According to r²SCAN, K1 Li1 Se1 (P4/nmm, tetragonal) has a ratio of maximum to minimum directional lattice thermal conductivity at 300 K from the Boltzmann transport equation with the r2SCAN functional of 2.01, a κ_lat along the lowest-conductivity axis (T = 300 K, BTE, r²SCAN) of 2.29 W/(m·K), an average frequency-normalised phonon linewidth at 300 K (Boltzmann transport, r2SCAN) of 1.9 %, a largest principal value of the r2SCAN BTE lattice thermal conductivity tensor at 300 K of 4.59 W/(m·K), a mean free path above which phonons carry half of the heat at 300 K (Boltzmann transport, r²SCAN) of 15.0 nm and a directionally averaged lattice thermal conductivity κ_l at 300 K for a monoisotopic composition (Peierls–Boltzmann equation, r2SCAN) of 4.01 W/(m·K).
According to r²SCAN, LiAlSi (F-43m) has a ratio of maximum to minimum directional lattice thermal conductivity at 300 K from the Boltzmann transport equation with the r2SCAN functional of 1.00, a κ_lat along the lowest-conductivity axis (T = 300 K, BTE, r²SCAN) of 20.18 W/(m·K), an average frequency-normalised phonon linewidth at 300 K (Boltzmann transport, r2SCAN) of 0.7 %, a largest principal value of the r2SCAN BTE lattice thermal conductivity tensor at 300 K of 20.18 W/(m·K), a mean free path above which phonons carry half of the heat at 300 K (Boltzmann transport, r²SCAN) of 34.9 nm and a directionally averaged lattice thermal conductivity κ_l at 300 K for a monoisotopic composition (Peierls–Boltzmann equation, r2SCAN) of 20.75 W/(m·K).